Simulation summary

Ti2TaAu (P4/mmm) by r2SCAN meta-GGA -> density 11.52 g/cm3, N(E$_F$) 0.941 per eV per atom
Ga$_3$V (I4/mmm) by GGA-PBE -> density 7.25 g/cm3, ΔE vs. competing phases 53 meV atom⁻¹, E$_{coh}$ 3.47 eV atom⁻¹, N(E$_F$) 0.25 per eV per atom
CuHf2S4 (Fd-3m) by r2SCAN meta-GGA -> density 6.63 g/cm3, ΔE vs. competing phases 34 meV atom⁻¹, E$_{coh}$ 5.58 eV atom⁻¹, N(E$_F$) 0.35 per eV per atom
NaGeP (R3m) by GGA-PBE -> density 3.12 g/cm3, ΔE vs. competing phases 17 meV atom⁻¹, E$_{coh}$ 3.05 eV atom⁻¹
Cs$_2$SiCl$_6$ (Fm$\bar{3}$m) by r2SCAN meta-GGA -> density 3.10 g/cm3, ΔE vs. competing phases -5 meV atom⁻¹, E$_{coh}$ 3.34 eV atom⁻¹
Sc$_5$RbTe$_8$ (C2/m) by r²SCAN+rVV10 -> density 5.03 g/cm3, ΔE vs. competing phases -6 meV atom⁻¹, E$_{coh}$ 4.46 eV atom⁻¹
Cd2SbI (P-4m2) by r²SCAN+rVV10 -> density 5.33 g/cm3, ΔE vs. competing phases 50 meV atom⁻¹, E$_{coh}$ 1.99 eV atom⁻¹
Ru$_2$MoTiAs$_2$ (P$\bar{4}$m2) by r2SCAN meta-GGA -> density 8.21 g/cm3, E$_{coh}$ 5.28 eV atom⁻¹
SrZn2P2 (Pnma) by r2SCAN meta-GGA -> density 4.66 g/cm3, E$_{coh}$ 3.12 eV atom⁻¹
NiGeSe (P2$_1$3) by r²SCAN+rVV10 -> density 7.23 g/cm3, E$_{coh}$ 4.21 eV atom⁻¹, N(E$_F$) 0.114 per eV per atom
IrTi$_2$B$_2$ (Cmmm) by r2SCAN meta-GGA -> density 9.32 g/cm3, ΔE vs. competing phases 9 meV atom⁻¹, E$_{coh}$ 6.81 eV atom⁻¹, N(E$_F$) 0.41 per eV per atom
MgLa$_2$O$_4$ (Cmce) by r2SCAN meta-GGA -> density 6.32 g/cm3, ΔE vs. competing phases 35 meV atom⁻¹, E$_{coh}$ 6.44 eV atom⁻¹
LiNaS (P4/nmm) by vdW-DF3-opt2 -> density 1.99 g/cm3, ΔE vs. competing phases -12 meV atom⁻¹
Cd$_2$SbSe$_2$I$_3$ (R3m) by r2SCAN meta-GGA -> density 5.58 g/cm3, ΔE vs. competing phases 33 meV atom⁻¹, E$_{coh}$ 2.26 eV atom⁻¹
Hg$_2$Li$_2$GeSe$_5$ (C2) by r2SCAN meta-GGA -> density 5.68 g/cm3, ΔE vs. competing phases 14 meV atom⁻¹, E$_{coh}$ 2.71 eV atom⁻¹
SrBa$_3$As$_2$ (P$\bar{3}$m1) by r2SCAN meta-GGA -> density 3.47 g/cm3, ΔE vs. competing phases 53 meV atom⁻¹, E$_{coh}$ 3.35 eV atom⁻¹, N(E$_F$) 0.52 per eV per atom